DFT results

Mg4GaSn (space group P4/mmm, no. 123), (101) surface, 7.6 Å thick film / r²SCAN / average nearest-neighbor distance 2.771 angstrom / film thickness (nucleus to nucleus) 5.402 angstrom / minimum distance between any two atoms 2.697 angstrom
Ta8Au (space group I4/mmm, no. 139), (001) surface, 5.1 Å thick film / HSE06 / WF 3.71 eV
Nb5Se4 (space group I4/m, no. 87) / SG4 / electronic DOS in a window of about ±0.4 eV centered on the Fermi energy 0.545 states/eV per atom
Li2TlBiCl6 (space group R-3), neutral Tl interstitial, 30-atom cell, from the pure elements / PBEsol / E_form 1.00 eV
KLi2F3 (space group I4/mmm, no. 139), (100) surface, 5.6 Å thick film / vdW-DF2 (remark: doubtful: it includes the strain energy of another functional's geometry) / surface energy per unit area 0.49 J m⁻²
Ti2Cr2AlC3 (space group P63/mmc), Mn substituting for Cr, 25% Mn / mBEEF / electronic DOS in a window of about ±0.4 eV centered on the Fermi energy 0.318 states/eV per atom / spin polarisation in the vicinity of the Fermi level 15.32 % / net μ_spin per cell 8.181 μB / largest atomic spin magnetic moment 2.330 μB
In5AlAs6 (space group Pm, no. 6), As_i⁰, 24-atom supercell / r²SCAN / calculated highest occupied to lowest unoccupied eigenvalue gap 0.000 eV
alpha-Na2UO4, Sr_Na, 1 of 8 replaced / HSE06 (remark: doubtful: it includes the strain energy of another functional's geometry) / substitution energy E_sub -1.54 eV